First-principles data

At the rev-vdW-DF2 level, the reaction Ru(CH3C(O)CHC(CH2)O)* → Ru* + CH3C(O)CHC(CH2)O* on Ru(10-11) shows a ruthenium-oxygen distance in the activated complex (bond being broken) of 2.81 Å, a transition-state imaginary-mode wavenumber with immobile slab atoms, sign dropped of 71 1/cm, a net Bader charge of the adsorbate at the transition state of -1.06 e and a zero-point energy contribution to the forward activation barrier of -0.06 eV.